Computed values

Within r2SCAN with spin–orbit coupling, orthorhombic MgTa2O6 [Pmn2_1, No. 31] is found to have a spin splitting ΔEVB of 6 meV, a spin splitting of the conduction band of 28 meV and a conduction-band spin-splitting constant α of 0.30 eV Å. Within r2SCAN with spin–orbit coupling, orthorhombic RbNaSe3 [Cmc2_1, No. 36] is found to have a spin splitting ΔEVB of 14 meV and a spin splitting of the conduction band of 2 meV. Within r2SCAN with spin–orbit coupling, hexagonal LiAgC2 [P-6m2, No. 187] is found to have a spin splitting ΔEVB of 0.00 meV and a spin splitting of the conduction band of 0.00 meV. Within r2SCAN with spin–orbit coupling, monoclinic BaAg2SiSe2S2 [C2, No. 5] is found to have a spin splitting ΔEVB of 0.00 meV, a spin splitting of the conduction band of 0.00 meV and a conduction-band spin-splitting constant α of 0.08 eV Å.